CuZr2Sb (space group P2_1/m) by r²SCAN → average volume of zirconium atoms by Bader partitioning 16.5 Å³, average volume of copper atoms by Bader partitioning 19.3 Å³, average volume of antimony atoms by Bader partitioning 28.3 Å³
ordered Mg0.5Zn0.5O (space group R-3m) by r²SCAN → average volume of magnesium atoms by Bader partitioning 4.5 Å³, average volume of zinc atoms by Bader partitioning 8.5 Å³, average volume of oxygen atoms by Bader partitioning 12.5 Å³
Sm4GaSbS9 (space group Aea2) by r²SCAN → average volume of samarium atoms by Bader partitioning 17.6 Å³, average volume of gallium atoms by Bader partitioning 12.2 Å³, average volume of antimony atoms by Bader partitioning 22.3 Å³, average volume of sulfur atoms by Bader partitioning 26.7 Å³
C10H8F3NO3S (space group P21) by r²SCAN+rVV10 → average volume of carbon atoms by Bader partitioning 8.7 Å³, average volume of hydrogen atoms by Bader partitioning 6.1 Å³, average volume of oxygen atoms by Bader partitioning 16.9 Å³, average volume of nitrogen atoms by Bader partitioning 11.1 Å³, average volume of sulfur atoms by Bader partitioning 14.8 Å³, average volume of fluorine atoms by Bader partitioning 14.7 Å³